Within MACE-MPA-0 (machine-learned potential), Cd₄S₃Se (space group P3m1) is found to have a volume of 27.2 Å³ per atom. Within rev-vdW-DF2, Ge₂BiSbS₅ (space group R3m) (under uniaxial strain of +0.8% in the [0001] direction) is found to have a lattice constant a of 3.862 Å, a lattice constant c of 49.26 Å, a density of 4.982 g/cm³, a mean distance to the nearest neighbour of 2.643 Å, a shortest distance from S to its first shell of neighbours of 2.527 Å and a longest distance from S to its first shell of neighbours of 3.004 Å. Zr3TiO6Se2 (space group Pm) (at 12 GPa) was studied in DFT (r2SCAN) (remark: doubtful), where its electron effective mass equals 2.33 electron masses. Co₂Ir (space group P-3m1) (under uniaxial strain of -1.2% in the [0001] direction) was studied in DFT (PBEsol) (remark: not the ground state), where its volume equals 11.8 Å³ per atom.